Simulation summary

r2SCAN+D3(BJ)-ATM run on C12H4Cl4S4 (No. 14) (remark: doubtful) finished: direction-averaged hole mass mh (harmonic mean) = 5.564 m_0